Computed values

Q: What does B2GP-PLYP-D3(BJ)//ωB97X-D3(BJ) give for the loss of Br⁻ from OsBr2 on gas-phase electron attachment to leave neutral OsBr (remark: not checked against measurements; includes a large, rough spin-orbit shift)?
A: The thermochemical threshold energy at 0 K is 0.32 eV.

Q: What does r2SCAN give for the Mg_Hf–V_O complex in monoclinic HfO2 (net charge 0, at the O lattice position having 3 Hf atoms 2.04 to 2.14 Å away) (remark: such values missed their lab check)?
A: The initial-state O 1s binding-energy shift from the perfect crystal (one atom 3.1 Å from the defect's centre, the lower in value of 2 sorts there) is -0.51 eV, the initial-state O 1s binding-energy shift from the perfect crystal (one atom 3.1 Å from the defect's centre, the higher in value of 2 sorts there) is 0.03 eV, the initial-state O 1s binding-energy shift from the perfect crystal (one atom 3.2 Å from the defect's centre, the lower in value of 2 sorts there) is 0.23 eV, the initial-state O 1s binding-energy shift from the perfect crystal (one atom 3.2 Å from the defect's centre, the higher in value of 2 sorts there) is 0.56 eV, the initial-state O 1s binding-energy shift from the perfect crystal (one atom 3.3 Å from the defect's centre) is 0.04 eV and the initial-state O 1s binding-energy shift from the perfect crystal (one atom 5.2 Å from the defect's centre) is 0.49 eV.

Q: What does LAK on r2SCAN geometries give for a Zn atom (bonded to 4 O at 1.92 to 2.25 Å) in a-GaZnO (Ga:Zn = 1:1) (quenched, defect-free, sample ID 2) (remark: such values missed their lab check; a learned potential made the glass)?
A: The quadrupole coupling C_Q of ⁶⁷Zn is 30.2 MHz.

Task: estimate the TASK on r2SCAN geometries result for the β polymorph of Ga2O3 (C2/m) with 6.3×10²⁰ tin atoms per cm³ in place of 1.67% of its gallium atoms (neutral impurity under periodic boundary conditions, site surrounded by 6 O, site-symmetry group m (C_s), cell held at the undoped r2SCAN lattice, without spin-orbit coupling) (remark: the same calculation in HSE06 missed its lab check).
Answer: calculated change in the band gap (undoped host with as many electrons in jellium) -0.024 eV, rise of the absorption edge (undoped host with as many electrons in jellium) 0.761 eV, optical effective mass (undoped host with as many electrons in jellium) 0.405 m_e and unscreened plasma energy (undoped host with as many electrons in jellium) 1.47 eV

Task: estimate the r2SCAN+rVV10 on rescaled PBEsol geometries result for the step along [-111] on the (211) surface of Mo in Im-3m (unreconstructed, one layer high, from the vicinal (312) surface with terraces 6.6 Å wide) (remark: this method missed its lab check).
Answer: step formation energy per period 195 meV and step formation energy per length 71.6 meV/Å

Task: estimate the transition-state theory on HSE06-D3(BJ)//r2SCAN+rVV10 result for the reaction MoOF4 → MoOF3* + F* at a full inhibitor layer of acetic acid (bound by AcOH + OH* → C2H3O2* + H2O; 5.4 per nm²), less one molecule per cell, on amorphous Al2O3 with 7.2 OH per nm² (1.11 nm² cell, gas at 10 Pa) (remark: not checked against measurements; one patch of a glass that a learned potential made; the product can fall back, so it assumes a further step that takes 1 s; the reference layer relaxed to a lower form; the slab has a lower form; with estimated vibrations).
Answer: log10 of the net rate per site in s⁻¹, ignoring competing reactions (250 °C) -12.1, log10 of the net rate per site in s⁻¹, ignoring competing reactions (400 °C) -12.6 and log10 of the net rate per site in s⁻¹, ignoring competing reactions (550 °C) -12.8

Q: What does r2SCAN give for the F_O defect in wurtzite BeO in No. 186 (remark: this charge state isn't settled)?
A: The distance from the F atom to its nearest neighbour, Be (charge -3) is 1.52 Å and the displacement of the F atom from the lattice site (charge -3) is 1.12 Å.

Q: What does HSE06 on r2SCAN geometries give for an O atom (neighbours In at 2.05 Å (which has 5 O), In at 2.07 Å (5 O), In at 2.23 Å (6 O); 2.62 Å from the defect) at an O vacancy (charge +1; the missing O was bonded to 3 In and 1 Zn; nearest metals Zn at 1.9 Å, In at 2.1 Å, In at 2.6 Å, In at 2.6 Å and In at 3.2 Å) in In-Ga-Zn oxide (amorphous, 2:1:3 metal atomic ratio) (remark: a learned potential made the glass; it may ionize in a larger cell; this form is never the stable one in HSE06)?
A: The net s spin on the atom (in its PAW sphere) is 0.003 electrons and the net p spin on the atom (in its PAW sphere) is 0.068 electrons.

Q: What does scalar-relativistic LDA give for a single gas-phase pair of neutral Li and Pd atoms (head-on impact, CM-frame energies, lowest electronic state obtained) (remark: not checked against measurements)?
A: The distance of closest approach (at 1000 eV) is 0.3228 Å and the distance of closest approach (at 3000 eV) is 0.1903 Å.

Q: What does HSE06-D3(BJ)//r2SCAN+rVV10 with a ωB97M-V cluster correction give for the etch step (*Si)(*SiH)2SiH + H2O(g) + H2O(g) → (*Si)(*SiH)SiH(OH) + *SiH2 + H2O(g) (H2O breaking the Si-Si chain bond, with a second H2O as the proton's relay) on Si(110) surface with each topmost Si atom bonded to one H atom (cell area 1.25 nm²) (remark: r2SCAN+rVV10 missed its lab check on barriers; a lower path may exist)?
A: The activation barrier (from the adsorbed state) is 2.08 eV, the transition-state energy (relative to the separated reactants) is 1.59 eV and the reverse barrier (from the adsorbed products) is 1.77 eV.

Q: What does HSE06 give for Mg and Mo co-doped wurtzite GaN (25% and 8.33% of cation sites, respectively) (fully relaxed Ga32Mg12Mo4N48 supercell, one special quasi-random structure) (remark: this method missed its lab check)?
A: The calculated band gap (counting any defect levels) is 1.39 eV.

Task: estimate the r2SCAN+rVV10 result for wurtzite Al0.75Sc0.25N with B on 2.08% of the cation sites (stress-free, one quasi-random Al35Sc12BN48 cell).
Answer: mean Bader charge of Al 2.50 e, mean Bader charge of Sc 1.88 e, mean Bader charge of B 2.18 e and mean Bader charge of N -2.33 e

Task: estimate the r2SCAN+rVV10 result for wurtzite GaN with Ca on 25% of the cation sites and Ti on 25% of the cation sites (stress-free, one quasi-random Ga24Ca12Ti12N48 cell) (remark: not checked against measurements).
Answer: lattice constant a 3.371 Å and lattice constant c 5.237 Å

Q: What does r2SCAN with a full core hole give for an O atom (of a hydroxyl; neighbours Zn at 1.97 Å (which has 4 O), In at 2.20 Å (6 O); H at 0.988 Å; 0.99 Å from the defect) at interstitial H (charge +1; as a hydroxyl; nearest metals Zn at 2.4 Å, In at 2.6 Å, Ga at 2.7 Å, In at 3.1 Å and In at 3.1 Å) in In-Ga-Zn oxide (amorphous, 3:1:1 metal atomic ratio) (convolved with a 1 eV broadening function, energies calibrated on the observed peak of ZnO) (remark: not checked against measurements; a learned potential made the glass)?
A: The peak cross-section of the O K-edge absorption (1st of 2 peaks) is 0.75 Mb and the peak cross-section of the O K-edge absorption (2nd of 2 peaks) is 1.29 Mb.

Q: What does PBEsol give for an anatase TiO2 supercell of 8 formula units with 1 Ti replaced by B and 1 H added interstitially (minimum-energy configuration among those examined, no residual stress, sp. gr. P1, anatase parent-cell axes (a ≤ b), monodomain at constant strain and 0 K) (remark: the same calculation in r2SCAN+rVV10 missed its lab check; the cell is polar, so this may be a frozen ferroelectric's response)?
A: The mean static permittivity is 43.2, the static permittivity along a is 53.5, the static permittivity along b is 55.0 and the static permittivity along c is 21.1.

Task: estimate the LAK result for interstitial O in a stack of amorphous Al2O3 between W(110) electrodes with 6.2 more O per nm² (interface 2, 1.3 Å from the electrode's surface plane, 8.8×10¹³ /cm²) (remark: one site in one model; unstable Bader basins).
Answer: number of Bader electrons that the electrode gains from the defect -1.16 and Bader charge of the O atom -1.39 e

Task: estimate the PBEsol ΔSCF on r2SCAN+rVV10 geometries result for an N atom (in C6H18HfN3; bonded to 2 C and Hf; one of 3 alike) of the adsorbed product of the step O-H* + Hf(NMe2)4 → O-Hf(NMe2)3* + HNMe2 on AlN(10-10), with one OH on each top Al and one H on each top N (coverage 1.08 per nm²) (remark: not checked against measurements; the surface is metastable, as it has a lower form; the product may have lower forms).
Answer: core-level N 1s binding-energy shift (relative to N bonded to 2 C and Hf in gaseous Hf(NMe2)4) -1.15 eV

Q: What does ωB97M-V//ωB97X-D3(BJ) give for gaseous TaHF4 (name: tetrafluorohydridotantalum)?
A: The H 1s share of the orbital emptied by vertical ionization is 47 %, the F 2p share of the orbital emptied by vertical ionization is 21 %, the Ta 5d share of the orbital emptied by vertical ionization is 19 %, the Ta 6s share of the orbital emptied by vertical ionization is 8 % and the root-mean-square radius of the orbital emptied by vertical ionization is 1.5 Å.

Task: estimate the r2SCAN with semicore states result for an O atom (bonded to 2 In and 2 Zn at 1.95 to 2.20 Å) in a-InGaZnO4 (low density, 4.75 g/cc) (quenched, defect-free, sample ID 4) (remark: such values missed their lab check; a learned potential made the glass).
Answer: quadrupole coupling C_Q of ¹⁷O -1.22 MHz

Q: What does PBE0-D3(BJ)//ωB97X-D3(BJ) give for gaseous MeC≡CMe (name: 2-butyne)?
A: The vertical ionization energy is 9.44 eV and the adiabatic ionization energy is 9.11 eV.

Task: estimate the B2GP-PLYP-D3(BJ)//ωB97X-D3(BJ) result for the gas-phase ion-pair formation e⁻ + FeCp(SiH3)(CO)2 → Fe(SiH3)(CO)2⁺ + Cp⁻ + e⁻ (remark: not checked against measurements; the double hybrid and the other functionals disagree).
Answer: thermochemical threshold energy at 0 K 11.08 eV

Task: estimate the ωB97M-V//ωB97X-D3(BJ) result for gaseous Rh(iPr-amd)⁻ (quartet, anion of: (N,N'-diisopropylacetamidinato)rhodium) (remark: the doublet is spin-contaminated, so the true gap may differ much; a ground state's spin is unsure).
Answer: electronic energy of the doublet relative to the quartet -0.05 eV

Task: estimate the HSE06//r2SCAN+rVV10 result for the removal of one surface atom as GeO(g) on Cl-passivated Si0.5Ge0.5(100)-2×1 (1 Cl/dimer atom) at an added O coverage of 6.5 atoms nm⁻² (1.23 nm² supercell) (remark: not checked against measurements; a rebuilt layer, which a real surface needn't reach; an upper bound; one random arrangement of the alloy).
Answer: removal energy (at the easiest site found, with any ligands taken from the surface) 2.18 eV

Task: estimate the optB88-vdW//rev-vdW-DF2 result for SiH3F/t-MoSi2(112) (Si-terminated) (remark: the same calculation in rev-vdW-DF2 missed its lab check).
Answer: adsorption energy (negative if bound) -0.33 eV and formation energy (against HF(g), SiH4(g) and H2(g)) -1.49 eV